HSE06, on the structure from r2SCANh run on orthorhombic calcium titanate finished: electronic contribution to the relative permittivity at the HSE06 level = 5.04; vs experiment: electronic permittivity 6.3 (perovskite)
HSE06, on the structure from r2SCAN+U run on MnPdO4 in P2/c finished: electronic contribution to the relative permittivity at the HSE06 level = 9.63